Computed values

r²SCAN gives CaBe2N2 (space group I4/mcm) a single-axis rms displacement u_rms (Ca, 0 K) of 0.049 angstrom, a single-axis rms displacement u_rms (Be, 0 K) of 0.059 angstrom and a single-axis rms displacement u_rms (N, 0 K) of 0.058 angstrom.

r²SCAN predicts that perovskite RbCuF3 (space group I4/mcm) has a single-axis rms displacement u_rms (Rb, 0 K) of 0.047 angstrom, a single-axis rms displacement u_rms (Cu, 0 K) of 0.043 angstrom and a single-axis rms displacement u_rms (F, 0 K) of 0.066 angstrom.

r²SCAN gives CoZr6Cl15 (space group Im-3m) a single-axis rms displacement u_rms (Co, 0 K) of 0.037 angstrom, a single-axis rms displacement u_rms (Zr, 0 K) of 0.039 angstrom and a single-axis rms displacement u_rms (Cl, 0 K) of 0.059 angstrom.

r²SCAN gives Gd3GaO6 (space group Cmc21) a single-axis rms displacement u_rms (Gd, 0 K) of 0.030 angstrom, a single-axis rms displacement u_rms (Ga, 0 K) of 0.037 angstrom and a single-axis rms displacement u_rms (O, 0 K) of 0.055 angstrom.

r2SCAN+rVV10 predicts that Bi2CuF12 (space group P-1) has a single-axis rms displacement u_rms (Bi, 0 K) of 0.034 angstrom, a single-axis rms displacement u_rms (Cu, 0 K) of 0.043 angstrom and a single-axis rms displacement u_rms (F, 0 K) of 0.068 angstrom.

r²SCAN predicts that CaPdPt2O6 (space group Cmmm) has a single-axis rms displacement u_rms (Ca, 0 K) of 0.047 angstrom, a single-axis rms displacement u_rms (Pd, 0 K) of 0.031 angstrom, a single-axis rms displacement u_rms (Pt, 0 K) of 0.024 angstrom and a single-axis rms displacement u_rms (O, 0 K) of 0.049 angstrom.

r²SCAN gives Na2Cu3Ge4O12 (space group P-1) a single-axis rms displacement u_rms (Na, 0 K) of 0.066 angstrom, a single-axis rms displacement u_rms (Cu, 0 K) of 0.043 angstrom, a single-axis rms displacement u_rms (Ge, 0 K) of 0.037 angstrom and a single-axis rms displacement u_rms (O, 0 K) of 0.060 angstrom.

r²SCAN predicts that Mn2GaCr3S8 (space group R-3m) has a single-axis rms displacement u_rms (Mn, 0 K) of 0.046 angstrom, a single-axis rms displacement u_rms (Ga, 0 K) of 0.044 angstrom, a single-axis rms displacement u_rms (Cr, 0 K) of 0.041 angstrom and a single-axis rms displacement u_rms (S, 0 K) of 0.048 angstrom.

r2SCAN+rVV10 predicts that KNa2Sb (space group Fm-3m) has a single-axis rms displacement u_rms (K, 0 K) of 0.070 angstrom, a single-axis rms displacement u_rms (Na, 0 K) of 0.077 angstrom and a single-axis rms displacement u_rms (Sb, 0 K) of 0.044 angstrom.

r²SCAN predicts that Cs2Sn(IO3)6 (space group R-3) has a single-axis rms displacement u_rms (Cs, 0 K) of 0.045 angstrom, a single-axis rms displacement u_rms (Sn, 0 K) of 0.035 angstrom, a single-axis rms displacement u_rms (I, 0 K) of 0.038 angstrom and a single-axis rms displacement u_rms (O, 0 K) of 0.069 angstrom.

r²SCAN gives PbB2O3F2 (space group P31m) a single-axis rms displacement u_rms (Pb, 0 K) of 0.034 angstrom, a single-axis rms displacement u_rms (B, 0 K) of 0.050 angstrom, a single-axis rms displacement u_rms (O, 0 K) of 0.052 angstrom and a single-axis rms displacement u_rms (F, 0 K) of 0.058 angstrom.

r2SCAN+rVV10 gives CsAg2I3 (space group Pnma) a single-axis rms displacement u_rms (Cs, 0 K) of 0.058 angstrom, a single-axis rms displacement u_rms (Ag, 0 K) of 0.057 angstrom and a single-axis rms displacement u_rms (I, 0 K) of 0.053 angstrom.

r²SCAN predicts that Sr2PtSnO6 (space group P21/c) has a single-axis rms displacement u_rms (Sr, 0 K) of 0.040 angstrom, a single-axis rms displacement u_rms (Pt, 0 K) of 0.024 angstrom, a single-axis rms displacement u_rms (Sn, 0 K) of 0.029 angstrom and a single-axis rms displacement u_rms (O, 0 K) of 0.059 angstrom.

r2SCAN+rVV10 predicts that Sr5Sb3 (space group P63/mcm) has a single-axis rms displacement u_rms (Sr, 0 K) of 0.049 angstrom and a single-axis rms displacement u_rms (Sb, 0 K) of 0.041 angstrom.

r²SCAN predicts that CrN (space group Cmcm) has a single-axis rms displacement u_rms (Cr, 0 K) of 0.035 angstrom and a single-axis rms displacement u_rms (N, 0 K) of 0.048 angstrom.

r2SCAN+rVV10 gives PtS2 (space group P63mc) a single-axis rms displacement u_rms (Pt, 0 K) of 0.027 angstrom and a single-axis rms displacement u_rms (S, 0 K) of 0.045 angstrom.

r2SCAN+U gives La2Ni2O5 (space group C2/c) a single-axis rms displacement u_rms (La, 0 K) of 0.034 angstrom, a single-axis rms displacement u_rms (Ni, 0 K) of 0.038 angstrom and a single-axis rms displacement u_rms (O, 0 K) of 0.060 angstrom.

r2SCAN+rVV10 gives Sr2Ca2As2O (space group I4/mmm) a single-axis rms displacement u_rms (Sr, 0 K) of 0.044 angstrom, a single-axis rms displacement u_rms (Ca, 0 K) of 0.050 angstrom, a single-axis rms displacement u_rms (As, 0 K) of 0.043 angstrom and a single-axis rms displacement u_rms (O, 0 K) of 0.060 angstrom.

r2SCAN+U+rVV10 gives monoclinic CrCl3 a single-axis rms displacement u_rms (Cr, 0 K) of 0.044 angstrom and a single-axis rms displacement u_rms (Cl, 0 K) of 0.056 angstrom.

r²SCAN predicts that BaSrV4N8 (space group P-31m) has a single-axis rms displacement u_rms (Ba, 0 K) of 0.038 angstrom, a single-axis rms displacement u_rms (Sr, 0 K) of 0.043 angstrom, a single-axis rms displacement u_rms (V, 0 K) of 0.037 angstrom and a single-axis rms displacement u_rms (N, 0 K) of 0.060 angstrom.

r²SCAN predicts that Ti3TaC4 (space group Pm-3m) has a single-axis rms displacement u_rms (Ti, 0 K) of 0.036 angstrom, a single-axis rms displacement u_rms (Ta, 0 K) of 0.025 angstrom and a single-axis rms displacement u_rms (C, 0 K) of 0.050 angstrom.

r²SCAN gives SrSn4(PO4)6 (space group R-3) a single-axis rms displacement u_rms (Sr, 0 K) of 0.054 angstrom, a single-axis rms displacement u_rms (Sn, 0 K) of 0.031 angstrom, a single-axis rms displacement u_rms (P, 0 K) of 0.039 angstrom and a single-axis rms displacement u_rms (O, 0 K) of 0.060 angstrom.

r2SCAN+U predicts that BiFe(BO3)2 (space group R-3) has a single-axis rms displacement u_rms (Bi, 0 K) of 0.032 angstrom, a single-axis rms displacement u_rms (Fe, 0 K) of 0.039 angstrom, a single-axis rms displacement u_rms (B, 0 K) of 0.052 angstrom and a single-axis rms displacement u_rms (O, 0 K) of 0.058 angstrom.

r2SCAN+U predicts that Ba2CoF6 (space group P-1) has a single-axis rms displacement u_rms (Ba, 0 K) of 0.038 angstrom, a single-axis rms displacement u_rms (Co, 0 K) of 0.042 angstrom and a single-axis rms displacement u_rms (F, 0 K) of 0.069 angstrom.

r²SCAN predicts that CaCdGe (space group P-62m) has a single-axis rms displacement u_rms (Ca, 0 K) of 0.052 angstrom, a single-axis rms displacement u_rms (Cd, 0 K) of 0.043 angstrom and a single-axis rms displacement u_rms (Ge, 0 K) of 0.044 angstrom.

r2SCAN+rVV10 predicts that Cs3Cu2Br5 (space group Pnma) has a single-axis rms displacement u_rms (Cs, 0 K) of 0.053 angstrom, a single-axis rms displacement u_rms (Cu, 0 K) of 0.063 angstrom and a single-axis rms displacement u_rms (Br, 0 K) of 0.058 angstrom.

r2SCAN+rVV10 gives MgAsS3 (space group C2/m) a single-axis rms displacement u_rms (Mg, 0 K) of 0.062 angstrom, a single-axis rms displacement u_rms (As, 0 K) of 0.040 angstrom and a single-axis rms displacement u_rms (S, 0 K) of 0.054 angstrom.

r²SCAN predicts that ordered CaSe0.5S0.5 (space group R-3m) has a single-axis rms displacement u_rms (Ca, 0 K) of 0.051 angstrom, a single-axis rms displacement u_rms (Se, 0 K) of 0.042 angstrom and a single-axis rms displacement u_rms (S, 0 K) of 0.053 angstrom.

r2SCAN+rVV10 predicts that VWSe2S2 (space group P-6m2) has a single-axis rms displacement u_rms (V, 0 K) of 0.040 angstrom, a single-axis rms displacement u_rms (W, 0 K) of 0.027 angstrom, a single-axis rms displacement u_rms (Se, 0 K) of 0.039 angstrom and a single-axis rms displacement u_rms (S, 0 K) of 0.044 angstrom.

r2SCAN+rVV10 gives Tl2CaO2 (space group R-3m) a single-axis rms displacement u_rms (Tl, 0 K) of 0.038 angstrom, a single-axis rms displacement u_rms (Ca, 0 K) of 0.046 angstrom and a single-axis rms displacement u_rms (O, 0 K) of 0.062 angstrom.

r2SCAN+U gives MnInCrO4 (space group Imma) a single-axis rms displacement u_rms (Mn, 0 K) of 0.043 angstrom, a single-axis rms displacement u_rms (In, 0 K) of 0.033 angstrom, a single-axis rms displacement u_rms (Cr, 0 K) of 0.036 angstrom and a single-axis rms displacement u_rms (O, 0 K) of 0.052 angstrom.

r²SCAN predicts that Ba2SrCaO4 (space group P2/m) has a single-axis rms displacement u_rms (Ba, 0 K) of 0.038 angstrom, a single-axis rms displacement u_rms (Sr, 0 K) of 0.039 angstrom, a single-axis rms displacement u_rms (Ca, 0 K) of 0.053 angstrom and a single-axis rms displacement u_rms (O, 0 K) of 0.067 angstrom.